Computed values

At the r2SCAN meta-GGA level, LaAs3O9 (C2221) (remark: signs depend on the cell's orientation) shows a second-order NLO tensor element d14 of -0.65 pm/V.
At the r2SCAN meta-GGA level, G-phase Zr6Ni16Ge7 shows a temperature coefficient of resistivity at room temperature of 0.37 % per K, a 77 K resistivity of 9.7 μΩ-cm, a ρ_wire (8 nm, 300 K, best of three axes) of 100 μΩ-cm, an electronic mean free path λ at room temperature weighted by contribution to the current of 3.9 nm, a Drude scattering time τ at room temperature of 18 fs and an electronic contribution to the thermal conductivity at room temperature (Wiedemann–Franz law) of 10 W m⁻¹ K⁻¹.
At the r2SCAN meta-GGA level, CaZn (Cmcm) shows a volume per atom of 26.1 A^3/atom.
At the r2SCAN+U and HSE06 level, CuNi2AsO6 (R3) shows a maximum longitudinal piezoelectric stress coefficient of 1.59 C/m2, a maximum longitudinal piezoelectric strain constant of 8.2 pC/N, a max. piezo charge constant d (shear mode) of 16.0 pC/N, an absolute value of the hydrostatic piezoelectric charge coefficient of 3.8 pC/N, a maximum longitudinal piezoelectric voltage coefficient g33* of 45.4 mV m/N and a square of the maximum thickness-mode electromechanical coupling factor of 4.7 %.
At the r2SCAN+rVV10 level, HfTiS4 (P2/m) shows an rms atomic displacement of hafnium per Cartesian direction at 298 K of 0.094 Å, an rms atomic displacement of titanium per Cartesian direction at 298 K of 0.119 Å and an rms atomic displacement of sulfur per Cartesian direction at 298 K of 0.086 Å.
At the r2SCAN+U and HSE06 level, Sr3Ta2VO9 (P-3m1) shows a static relative permittivity of 32.0.
According to r2SCAN meta-GGA, Tb2SnS5 (Pbam) has a Frohlich mass (hole) of 0.91 m₀ and a Fröhlich-model mass m* of conduction electrons of 0.24 m₀.
According to HSE06 + SOC, Sr2AuN (Cmcm) has a ni(300 K) of 1.1e+19 cm^-3, a ni(600 K) of 5.7e+19 cm^-3 and a ni(900 K) of 1.2e+20 cm^-3.
At the r2SCAN meta-GGA level, Zn3BeS4 (P-43m) shows a highest linear electro-optical (Pockels) coefficient of 1.39 pm/V, a largest product of the cubed refractive index and the Pockels coefficient of 17.1 pm/V, a largest n³r divided by the dielectric constant along the field of 2.06 pm/V and a refr. index of 2.306.
According to r2SCAN meta-GGA, ZnInPS (R3m) (remark: signs depend on the cell's orientation) has an electronic contribution to the Pockels coefficient r33 of -3.67 pm/V, an electronic contribution to the Pockels coefficient r22 of 1.37 pm/V, an electronic contribution to the Pockels coefficient r51 of 0.67 pm/V and an electronic contribution to the Pockels coefficient r13 of 0.65 pm/V.
According to r2SCAN + SOC, holes in the valence band of MoP2O8 (P2_12_12) (remark: The holes are so heavy that they may hop rather than move in bands, which the calculation assumes) has a maximum power factor divided by relaxation time at room temperature of 1.5 ×10¹⁰ W/(m K² s), a maximum power factor divided by relaxation time at 600 K of 0.87 ×10¹⁰ W/(m K² s) and a maximum power factor divided by relaxation time at 900 K of 0.71 ×10¹⁰ W/(m K² s).
According to r2SCAN meta-GGA, SrCaO2 (I4_1/amd) has a mean energy of the longitudinal polar phonons of 60 meV.